Calculated properties

Compound, Case, Theory, Remark, Quadrupole coupling C_Q of ¹⁷O [MHz]
amorphous InGaZnO4 with a low mass density of 5.24 g cm⁻³, "O atom (bonded to 1 In, 1 Ga and 1 Zn at 1.83 to 2.10 Å), defect-free, quenched sample 1", HSE06 on r2SCAN geometries, such values missed their lab check; a learned potential made the glass, 5.68